DFT results

Crystal & Symmetry & System & Functional & Remark & Result & observed \\
\hline
ordered CaHf₀.₅Zr₀.₅N₂ & P2/m & holes & HSE06 + SOC & - & thermopower S with 1e+18 carriers/cm³ at 300 K 424 μV K⁻¹; thermopower S with 1e+19 carriers/cm³ at 300 K 239 μV K⁻¹; thermopower S with 1e+20 carriers/cm³ at 300 K 108 μV K⁻¹; thermopower S with 1e+21 carriers/cm³ at 300 K 34 μV K⁻¹ & - \\
ordered In₀.₅Al₀.₅P & P-4m2 & holes & HSE06 + SOC & - & thermopower S with 1e+18 carriers/cm³ at 900 K 674 μV K⁻¹; thermopower S with 1e+19 carriers/cm³ at 900 K 477 μV K⁻¹; thermopower S with 1e+20 carriers/cm³ at 900 K 287 μV K⁻¹; thermopower S with 1e+21 carriers/cm³ at 900 K 135 μV K⁻¹ & - \\
MgMnIn₄Se₈ & R3m & - & r2SCAN+rVV10 & - & Mg RMS displacement per axis at 0 K 0.060 angstrom; Mn RMS displacement per axis at 0 K 0.054 angstrom; In RMS displacement per axis at 0 K 0.043 angstrom; Se RMS displacement per axis at 0 K 0.044 angstrom & - \\
EuZrS3 & Pnma & - & HSE06 & - & high-frequency dielectric constant ε∞ 8.58; refractive index 2.93; Δn 0.138; below-gap reflectance 0.241; αel 19.6 Å³ per formula unit & - \\
NaAlI₄ & Pnma & - & r2SCAN+rVV10 & - & phonon cut-off frequency ν_max 367 1/cm; highest Γ-point LO phonon wavenumber 367 1/cm; DOS-weighted average phonon frequency ωav 115 1/cm; Debye temperature from the first moment of the phonon density of states 221 K; width of the largest phonon bandgap 163 1/cm; zero-point vibrational energy 21.4 meV atom⁻¹ & - \\
NaAlGe & P4/nmm & - & r2SCAN & - & Na RMS displacement per axis at 298 K 0.142 angstrom; Al RMS displacement per axis at 298 K 0.098 angstrom; Ge RMS displacement per axis at 298 K 0.098 angstrom & - \\
CdS & P6₃mc & - & HSE06 & - & high-frequency dielectric constant ε∞ 5.14; refractive index 2.27; Δn 0.004; below-gap reflectance 0.150; αel 6.93 Å³ per formula unit & CdS (hexagonal, P63mc): size of the birefringence 0.023 (at 589 nm); CdS (phase not stated): refractive index 2.5 (average); CdS (wurtzite, P63mc): electronic permittivity 5.2 (298 K) \\
Ba₂Ag(PO₄)₂ & C2/m & at a temperature of 300 K & r2SCAN & - & median mean free path of heat carriers 27 nm; median vg of heat-carrying phonons 2.3 km s⁻¹; median heat-carrier lifetime 10 ps & - \\
half-Heusler HfRhSb & F-43m & - & r2SCAN & signs depend on the cell's orientation & d14 -3.1 pC/N & - \\
corundum-type In₂O₃ & R-3c & - & r2SCAN & - & u_rms,∥c(In, 298 K) 0.069 angstrom; square root of the mean-square displacement (MSD) of In along an axis normal to c at 298 K 0.063 angstrom; u_rms,∥c(O, 298 K) 0.081 angstrom; square root of the mean-square displacement (MSD) of O along an axis normal to c at 298 K 0.073 angstrom & - \\
GaSiAsS & P3m1 & at a temperature of 300 K & r2SCAN+rVV10 & - & median mean free path of heat carriers 130 nm; median vg of heat-carrying phonons 2.6 km s⁻¹; median heat-carrier lifetime 40 ps & - \\
ordered Mg₀.₂Cd₀.₈O & I4/m & - & r2SCAN & - & formation energy from the elements -1.55 eV per atom & - \\
TiSb₂ & I4/mcm & holes & r2SCAN + SOC & The undoped crystal's own electrons and holes change the coefficient by 10 μV/K or more up to 10²¹ per cm³ at 300 K, up to 10²¹ at 600 K and up to 10²¹ at 900 K, and the second set's often at heavier doping and lower temperature too. Those values, of which some even have their sign reversed, hang on the overlap, and on giving electrons and holes the same relaxation time. HSE06 gives these bands no gap & thermopower S with 1e+18 carriers/cm³ at 600 K -27 μV K⁻¹; thermopower S with 1e+19 carriers/cm³ at 600 K -26 μV K⁻¹; thermopower S with 1e+20 carriers/cm³ at 600 K -21 μV K⁻¹; thermopower S with 1e+21 carriers/cm³ at 600 K 49 μV K⁻¹ & - \\
InGaAsP & R3m & electrons & r2SCAN + SOC & The undoped crystal's own electrons and holes change the coefficient by 10 μV/K or more up to 10¹⁸ per cm³ at 600 K and up to 10¹⁹ at 900 K, and the second set's often at heavier doping and lower temperature too. Those values hang on the gap, and on giving electrons and holes the same relaxation time. r2SCAN usually makes a gap too narrow. HSE06 gives these bands a gap of 0.61 eV & maximum PF/τ at 300 K 2.0 ×10¹⁰ W/(m K² s); maximum PF/τ at 600 K 7.7 ×10¹⁰ W/(m K² s); maximum PF/τ at 900 K 18 ×10¹⁰ W/(m K² s) & - \\
Y₂FeAlO₆ & P2₁/c & at a temperature of 600 K & r2SCAN+U & - & phonon frequency below which 50% of the heat is carried 74 1/cm; phonon frequency below which 90% of the heat is carried 245 1/cm & - \\
Ti₃TaC₄ & Pm-3m & - & r2SCAN & - & rms electron speed at EF 0.72 ×10⁶ m/s; ħω_ln 42 meV; Allen–Dynes root-mean-square phonon frequency ω2 54 meV; electron-phonon coupling constant λ times mean square phonon energy 1100 meV²; phonon energy at 50% of the integrated e-ph coupling strength λ 41 meV; energy of the highest-frequency phonon mode 100 meV & - \\